Simulation summary

* yttrium scandium indium nitride (Y7ScIn4N12) (I4/mmm, No. 139): MACE-MPA-0+D3(BJ) (machine-learned potential) bulk elastic modulus 158 GPa